DFT results

Compound	Symmetry	System	Theory	Theoretical widest gap near the Fermi level [eV]	Theoretical gap between filled and empty levels [eV]
CaSr2NAs	No. 74	P replacing As, substituted fraction x = 1/8	rev-vdW-DF2	0.273	0.273